First-principles data

Task: estimate the AFQMC result for K2CN2 (dipotassium cyanamide) (#12).
Answer: E_coh 4.322 eV/atom

Task: estimate the AFQMC result for AsISr2 (#166).
Answer: E_coh 3.575 eV/atom

Task: estimate the AFQMC result for C3H12GaN (R3m).
Answer: E_coh 3.566 eV/atom

Task: estimate the AFQMC result for AsBiS4 (#82).
Answer: E_coh 2.983 eV/atom

Q: What does AFQMC give for GeKP (#160)?
A: The E_coh is 3.142 eV/atom.

Task: estimate the AFQMC result for CK2P2 (#12).
Answer: E_coh 3.442 eV/atom

Q: What does AFQMC give for CGa2S (#115)?
A: The E_coh is 4.353 eV/atom.

Q: What does AFQMC give for C3Ge2InNSi (#6)?
A: The E_coh is 5.253 eV/atom.

Q: What does AFQMC give for As2Ca2Sr (#164)?
A: The E_coh is 3.535 eV/atom.

Task: estimate the AFQMC result for AsCCl (#107).
Answer: E_coh 3.087 eV/atom